CsThS2F (space group P21/m) by PET-MAD-S 1.6 (machine-learned potential) -> ΔEf -2.70 eV atom⁻¹